r2SCAN meta-GGA predicts that the (102) face of WFeB [#62] has a surface energy of 3.23 J/m². r2SCAN meta-GGA predicts that the (113) face of TaNi9Ga2 [#123] has a surface energy of 2.16 J/m². r2SCAN meta-GGA predicts that the (0001) face of ScInS2 [#194] has a surface energy of 0.07 J/m². r2SCAN meta-GGA predicts that the (100) face of Ti4N5 [#87] has a surface energy of 1.47 J/m².